DFT results

diamond cubic Si (Fd-3m), Sn on Si's site next to a vacancy of Si, charge +1, spin 1/2, about C2h symmetry by r²SCAN on HSE06 geometries (remark: sensitive to the k-mesh) -> total spin population on the Si atoms 1.02 electrons, total spin population on the Sn atoms -0.02 electrons